r²SCAN+rVV10 predicts that a surface O atom (bonded to Hf, and to Zn of the adsorbate; 0.1 Å above the adsorbate-free surface's top heavy atom) beside the adsorbed product of the step O-H* + O-ZnEt* → (O)2Zn* + C2H6 (earlier: ZnEt2 binds at O-H and loses Et as C2H6) on hydroxylated (1̄11) face of monoclinic-phase HfO₂ bearing 2.3 terminal and 2.3 bridging OH groups per square nanometer (coverage = 0.76/nm2) (remark: the product may have lower forms) has an O–Hf bond length of 1.99 Å and an oxygen–zinc bond distance to the adsorbate of 1.75 Å.